DFT results

Calculations on Ru incorporated on the Ge sublattice (Ru(Ge)) in rutile germanium(IV) oxide (charge +1, spin 3/2, about D2h symmetry, nucleus: Ru with 6 O at 1.91 to 1.94 Å, part of the defect and with the most spin) with r2SCAN on HSE06 geometries (remark: not checked against measurements) yield a quadrupole coupling eQVzz/h of ¹⁰¹Ru of 55.2 MHz.